Computed values

crystal	system	functional	remark	ΔEB(O 1s, initial state) with respect to the pristine-film O average [eV]	defect-induced initial-state shift in the O 1s binding energy of the same atom [eV]
amorphous multicomponent oxide with In, Ga and Zn cations in a mole ratio of 3:1:2	O atom (bonded to 4 In; 3.05 Å from the defect) at interstitial H (charge -1; as a hydroxyl; nearest metals In at 2.3 Å, In at 2.4 Å, In at 2.4 Å, In at 2.8 Å and In at 2.9 Å)	DFT-r2SCAN	not checked against measurements; a learned potential made the glass; it may ionize in a larger cell; metals trap two of the electrons, and in HSE06 such forms are almost never as stable as charge +1; without the cell's charged background, about 0.2 eV higher per unit of positive charge; with the core hole its sign may differ	0.44	0.08